Calculated properties

According to PET-OMat-S (machine-learned potential), Pt3Ni5Ge3Si5 (space group Cm) has a bulk modulus of 153 GPa.